DFT results

crystal & symmetry & functional & electron-phonon coupling constant λ & electrons' mean free path at 300 K [nm] \\
\hline
Ta$_{3}$W & Immm, #71 & r2SCAN & 0.536 & 6.389 \\